Calculations on an S atom (bonded to H and C, and to Al of the surface) of intact adsorbed EtSH on bare AlN(10-10) (coverage 1.08 per nm²) with r2SCAN+rVV10 (remark: at best metastable, as a reacted form is lower) yield a bond distance R(S–H) of 1.35 Å, a bond distance R(S–C) of 1.84 Å, a d(S–Al_surf) of 2.43 Å and a z coordinate relative to the highest non-hydrogen atom of the slab without adsorbate of 2.2 Å.

With r2SCAN+rVV10, we obtain for an S atom (bonded to H and C, and to Ir of the surface) of intact adsorbed EtSH on (2×2)-O_fcc/Ir(111) at θ_O = 0.25 (surface coverage 0.98 nm⁻²) a bond distance R(S–H) of 1.35 Å, a bond distance R(S–C) of 1.83 Å, a d(S–Ir_surf) of 2.32 Å and a z coordinate relative to the highest non-hydrogen atom of the slab without adsorbate of 1.2 Å.